crystal, space group, system, functional, result
Ni2PdAl, P4/mmm, -, WC, electronic density of states near the Fermi level (within about 0.2 eV) 0.933 states/eV per atom; average electron speed at the Fermi level 2.566 10⁵ m/s; spin polarisation of the electronic states near the Fermi level -35.08 %; max. atomic spin moment m_s 0.263 μB
V4ZnAlC2, P-6m2, +3% uniaxial strain along [1-100], HSE06, electronic density of states near the Fermi level (within about 0.2 eV) 0.387 states/eV per atom; energy relative to the unstrained structure 9.330 meV per atom; uniaxial stress σ (positive in tension) 9.017 GPa
HBr, "Fm-3m, no. 225", under 1.5 GPa pressure, r2SCAN+rVV10, electronic density of states near the Fermi level (within about 0.2 eV) 0.392 states/eV per atom; average electron speed at the Fermi level 3.924 10⁵ m/s
Pt2Si, P63/mmc, -, SCAN, electronic density of states near the Fermi level (within about 0.2 eV) 0.325 states/eV per atom
intermetallic Y2Au2In, "P4/mbm, no. 127", -, r²SCAN, electronic density of states near the Fermi level (within about 0.2 eV) 0.633 states/eV per atom
vanadium carbide (VC), "P6_3/mmc, no. 194", B4-type starting model, MS1, electronic density of states near the Fermi level (within about 0.2 eV) 0.667 states/eV per atom; average electron speed at the Fermi level 3.704 10⁵ m/s
B2 YSb, -, -, rVV10, electronic density of states near the Fermi level (within about 0.2 eV) 0.959 states/eV per atom
Ba2ScO4, I4/mmm, -, TM, electronic density of states near the Fermi level (within about 0.2 eV) 1.171 states/eV per atom